Simulation summary

r2SCAN shifted to the HSE06 gap run on orthorhombic Ba4GaSbO8 [Cmmm] finished: index of refraction for a-polarized light (589 nm) = 1.98, refractive index for 589 nm light polarised parallel to the b-axis = 2.01, refractive index n in the crystallographic c direction at λ = 589 nm = 1.98
r2SCAN+rVV10 shifted to the HSE06 gap run on orthorhombic Cs3HoSb2 [Ibam] finished: index of refraction for a-polarized light (589 nm) = 3.12, refractive index for 589 nm light polarised parallel to the b-axis = 3.17, refractive index n in the crystallographic c direction at λ = 589 nm = 3.04
r2SCAN shifted to the HSE06 gap run on monoclinic Na2Cu2ThSe4 [C2/m] finished: index of refraction at 589 nm for light polarized 35° from the c-axis = 2.70, refractive index for 589 nm light polarised parallel to the b-axis = 2.92, index of refraction at 11° to the a-axis for a wavelength of 589 nm = 2.98
r2SCAN shifted to the HSE06 gap run on Tutton salt K2Mg(SeO4)2·6H2O finished: principal refractive index at 589 nm (axis close to the bc-plane normal) = 1.54, refractive index for 589 nm light polarised parallel to the b-axis = 1.54, index of refraction at 589 nm for light polarized 3° from the c-axis = 1.55
r2SCAN+rVV10 shifted to the HSE06 gap run on monoclinic C7H17NaO10 [P21] finished: index of refraction at 21° to the a-axis for a wavelength of 589 nm = 1.54, refractive index for 589 nm light polarised parallel to the b-axis = 1.56, index of refraction at 589 nm for light polarized 33° from the c-axis = 1.57
r2SCAN+U shifted to the HSE06 gap run on distorted infinite-layer CaFeO2 finished: refractive index for 589 nm light polarised normal to the c axis = 2.13, refractive index n in the crystallographic c direction at λ = 589 nm = 2.26
r2SCAN+rVV10 shifted to the HSE06 gap run on monoclinic TlSmP2Se6 [P21] finished: refractive index for 589 nm light polarised parallel to the b-axis = 3.03, index of refraction at 18° to the a-axis for a wavelength of 589 nm = 3.05, index of refraction at 589 nm for light polarized 19° from the c-axis = 3.13
r2SCAN shifted to the HSE06 gap run on hexagonal MnAlCm3S7 [P63] finished: refractive index for 589 nm light polarised normal to the c axis = 2.67, refractive index n in the crystallographic c direction at λ = 589 nm = 2.69
r2SCAN+rVV10 shifted to the HSE06 gap run on Zn3PBr2Cl [Pm] finished: index of refraction at 17° to the a-axis for a wavelength of 589 nm = 2.17, index of refraction at 589 nm for light polarized 16° from the c-axis = 2.19, refractive index for 589 nm light polarised parallel to the b-axis = 2.22
r2SCAN+rVV10 shifted to the HSE06 gap run on orthorhombic CsNaHgSe2 [Cmme] finished: index of refraction for a-polarized light (589 nm) = 2.13, refractive index for 589 nm light polarised parallel to the b-axis = 2.44, refractive index n in the crystallographic c direction at λ = 589 nm = 2.35
r2SCAN+rVV10 shifted to the HSE06 gap run on Rb2LaBiSe4 [P2/m] finished: refractive index n for 589 nm light polarised almost normal to the a–b plane = 2.62, index of refraction at 5° to the a-axis for a wavelength of 589 nm = 2.90, refractive index for 589 nm light polarised parallel to the b-axis = 2.99
r2SCAN shifted to the HSE06 gap run on tetragonal YScO2S [P4mm] finished: refractive index for 589 nm light polarised normal to the c axis = 2.16, refractive index n in the crystallographic c direction at λ = 589 nm = 2.17
r2SCAN shifted to the HSE06 gap run on Chevrel-phase MgMo3Se4 [P-1] finished: index of refraction at 46° to the a-axis for a wavelength of 589 nm = 4.07, index of refraction at 589 nm for light polarized 25° from the c-axis = 4.39, n(589 nm) at 30° from the b axis = 4.71
r2SCAN shifted to the HSE06 gap run on triclinic SrZr(PO4)2 [P-1] finished: index of refraction at 589 nm for light polarized 32° from the c-axis = 1.72, index of refraction at 54° to the a-axis for a wavelength of 589 nm = 1.74, n(589 nm) at 36° from the b axis = 1.75
r2SCAN shifted to the HSE06 gap run on stannite Cu2ZnSiS4 [I-42m] finished: refractive index for 589 nm light polarised normal to the c axis = 2.61, refractive index n in the crystallographic c direction at λ = 589 nm = 2.69
r2SCAN shifted to the HSE06 gap run on trigonal K3AgMo2O8 [P-3m1] finished: refractive index for 589 nm light polarised normal to the c axis = 1.89, refractive index n in the crystallographic c direction at λ = 589 nm = 1.91
r2SCAN shifted to the HSE06 gap + SOC run on orthorhombic Sr2PoO4 [Pbam] finished: index of refraction for a-polarized light (589 nm) = 2.33, refractive index for 589 nm light polarised parallel to the b-axis = 2.36, refractive index n in the crystallographic c direction at λ = 589 nm = 2.45
r2SCAN+rVV10 shifted to the HSE06 gap run on tetragonal Fr4TiSe4 [I-42m] finished: refractive index for 589 nm light polarised normal to the c axis = 2.20, refractive index n in the crystallographic c direction at λ = 589 nm = 2.21
r2SCAN shifted to the HSE06 gap run on orthorhombic BaV(BF4)F6 [Pnma] finished: index of refraction for a-polarized light (589 nm) = 1.55, refractive index for 589 nm light polarised parallel to the b-axis = 1.55, refractive index n in the crystallographic c direction at λ = 589 nm = 1.56
r2SCAN+rVV10 shifted to the HSE06 gap run on triclinic C11H18N4O2S2 [P-1] finished: n(589 nm) at 36° from the b axis = 1.70, index of refraction at 589 nm for light polarized 37° from the c-axis = 1.84, index of refraction at 29° to the a-axis for a wavelength of 589 nm = 2.00
r2SCAN+rVV10 shifted to the HSE06 gap run on Li2SrCaBr6 [R3] finished: refractive index for 589 nm light polarised normal to the c axis = 1.82, refractive index n in the crystallographic c direction at λ = 589 nm = 1.81
r2SCAN+rVV10 shifted to the HSE06 gap run on monoclinic Cs2GeS3 [C2/m] finished: refractive index for 589 nm light polarised parallel to the b-axis = 1.93, index of refraction at 16° to the a-axis for a wavelength of 589 nm = 2.05, index of refraction at 589 nm for light polarized 50° from the c-axis = 2.07
r2SCAN+rVV10 shifted to the HSE06 gap run on C14H12Br4 [P-1] finished: index of refraction at 48° to the a-axis for a wavelength of 589 nm = 1.81, n(589 nm) at 14° from the b axis = 1.93, index of refraction at 589 nm for light polarized 37° from the c-axis = 2.32
r2SCAN shifted to the HSE06 gap run on Ga23O27N5 [P1] finished: n(589 nm) at 32° from the b axis = 2.01, index of refraction at 589 nm for light polarized 57° from the c-axis = 2.02, index of refraction at 50° to the a-axis for a wavelength of 589 nm = 2.02